crystal; case; functional; remark; reaction threshold energy from thermochemistry at 0 K [eV]
gas-phase dissociative ionization e⁻ + GeEt4 → GeEt3⁺ + C2H5 + 2 e⁻; -; B2GP-PLYP-D3(BJ)//ωB97X-D3(BJ); not checked against measurements; 9.28
electron-induced heterolytic cleavage HfF(OH)3 → Hf(OH)3⁺ + F⁻ in the gas phase; -; PBE0-D3(BJ)//ωB97X-D3(BJ); not checked against measurements; 9.95
electron-induced heterolytic cleavage BFBr2 → BBr2⁺ + F⁻ in the gas phase; -; ωB97M-V//ωB97X-D3(BJ); not checked against measurements; 10.78
H⁺ + V + 2e⁻ channel in the electron ionization of gas-phase VH; -; r2SCAN-D4//ωB97X-D3(BJ); "not checked against measurements; a ground state's spin is unsure"; 16.67
reaction Mo(C6H6)2(g) + e⁻ → Mo(C6H6)⁻(g) + C6H6⁺(g) + e⁻; -; B2GP-PLYP-D3(BJ)//ωB97X-D3(BJ); not checked against measurements; 12.36
gas-phase dissociative electron attachment e⁻ + AlH2(hmds) → AlH2⁻ + hmds; hmds: bis(trimethylsilyl)amido; B2GP-PLYP-D3(BJ)//ωB97X-D3(BJ); not checked against measurements; 3.93
gas-phase ion-pair process e⁻ + TaO(OH) → TaO⁺ + OH⁻ + e⁻; -; CCSD(T)//ωB97X-D3(BJ); not checked against measurements; 11.20
the gas-phase dissociative ionization e⁻ + NiCl2(NH3) → NiCl(NH3) + Cl⁺ + 2 e⁻; -; ωB97M-V//ωB97X-D3(BJ); not checked against measurements; 16.21